First-principles data

MgCd2S2Te (P3m1), at 6 GPa
functional: evGW@r2SCAN
computed Eg (direct): 1.411 eV